Computed values

adsorbate-free InAs(110), etch step *InCl + Cl2(g) → *InCl-Cl + Cl (on 1 As), where Cl is shared with In (Cl2 splitting its Cl-Cl bond; once the site has reacted with 1 Cl2), simulation cell with a 1.57 nm² cross-section parallel to the surface
functional: rev-vdW-DF2//r2SCAN+rVV10
remark: not checked against measurements; other bonds change too
ΔE_rxn for the same dissociation from isolated reactants to the lowest-energy product located (not necessarily the bonding shown in the equation): -2.54 eV